Computed values

According to MACE-MPA-0 (machine-learned potential), Pd6Ge2Si in #189 has an average volume per atom of 15.1 Å3/atom.

According to PET-MAD-S 1.6 (machine-learned potential), Cs3AuI2 in #139 has a G_Hill of 4.96 GPa, a Hill-averaged Young's modulus of 12.65 GPa, a C11 of 15.94 GPa, a C12 of 10.13 GPa, a C13 of 1.71 GPa and a C33 of 24.77 GPa.

At the r²SCAN level, InGa3Al2N6 in #156 shows a cell length a of 3.209 Å, a unit-cell parameter c of 15.75 Å, a ρ of 5.459 g/cm3 and an average nearest-neighbor distance ⟨dNN⟩ of 1.933 Å.

According to PET-MAD-S 1.6 (machine-learned potential), YPt3P in #99 (-2% biaxial strain in the (001) plane) has an elastic strain energy of 9.531 meV/atom and an avg. in-plane stress (+ = tension) of -4.658 GPa.

At the r²SCAN level, Sn4SeTe3 in Pmmm shows a computed band gap of 0.00 eV.

At the PET-OMat-S (machine-learned potential) level, ZrHfRu2 in #123 shows a compression modulus of 188 GPa.

At the r²SCAN+D3(BJ) level, Sc5N4 in R-3m (remark: without LO-TO splitting) shows a maximum zone-center phonon frequency (no LO-TO splitting) of 616 cm-1.

At the LDA level, AgAlSnTeS3 in #1 shows an average volume per atom of 24.8 Å3/atom.

According to MACE-MPA-0 (machine-learned potential), La2PdCuGe2 in #187 (at 3 GPa) has a lowest optical phonon frequency at Γ (imaginary shown as negative) of 26.16 cm-1.

At the r²SCAN50 level, LiAuF2 in #166 shows an average volume per atom of 12.0 Å3/atom.

According to HSE, Pt2Al in I4/mmm has an average volume per atom of 14.5 Å3/atom.

At the GGA-PBEsol level, K2SeSO5 in P1 (remark: doubtful) shows an orientationally averaged effective hole mass (harmonic average) of 7.663 m_e.

At the GGA-PBEsol level, AuAg2In in #47 (remark: without LO-TO splitting) shows a maximum zone-center phonon frequency (no LO-TO splitting) of 154 cm-1.

At the GGA-PBEsol level, YHfZr in P3m1 shows a lowest optical phonon frequency at Γ (imaginary shown as negative) of 55.91 cm-1.

According to r²SCAN+D3(BJ), Hf2TiS5Se in #8 (+1.5% uniaxial strain along [100]) has a cell length a of 13.44 Å, a lattice parameter b of 3.581 Å, a unit-cell parameter c of 8.567 Å, a ρ of 5.402 g/cm3, an average nearest-neighbor distance ⟨dNN⟩ of 2.495 Å and a shortest bond length from Se to its first coordination sphere of 2.581 Å.

At the r²SCAN level, HgHfF6 in #148 (remark: doubtful: it relaxed to a cell whose proportions differ from the given one's by over 8%) shows a Debye temperature from elastic constants of 164.0 K.

According to MACE-MPA-0+D3(BJ) (machine-learned potential), ditin trioxide in #12 (+2% biaxial strain in the (001) plane) has a lowest optical phonon frequency at Γ (imaginary shown as negative) of 61.50 cm-1.

In experiments on unstrained CdS (P63mc), the electronic permittivity is 5.32 and the refractive index is 2.5 (average index). At the AM05 level, hexagonal cadmium monosulfide (+1% uniaxial strain along [0001]) (remark: doubtful) shows an average ε∞ of 6.103 and a long-wavelength index of refraction (isotropic average) of 2.470.

At the optPBE-vdW level, TiRuNiAl in F-43m shows an E_form of -0.68 eV/atom.

According to HSE03+SOC, Zr3SSeTe4 in #156 has a computed band gap of 0.00 eV.

According to SevenNet-0+D3(BJ) (machine-learned potential), Pb2Sb2O4IBr in #6 (remark: doubtful: it relaxed to a cell whose proportions differ from the given one's by over 8%) has an average volume per atom of 22.7 Å3/atom.

According to SevenNet-0 (machine-learned potential), RbCsZn2P2 in #164 has an average volume per atom of 27.6 Å3/atom.

According to SevenNet-l3i5 (machine-learned potential), La2SnN in #166 (remark: without LO-TO splitting) has a maximum zone-center phonon frequency (no LO-TO splitting) of 270 cm-1.

At the GGA-PBEsol level, lanthanum lutetium oxide in #187 shows an orientationally averaged effective hole mass (harmonic average) of 1.742 m_e, a G_Hill of 39.26 GPa, a Hill-averaged Young's modulus of 105.3 GPa, a C11 of 144.7 GPa and a C12 of 94.71 GPa.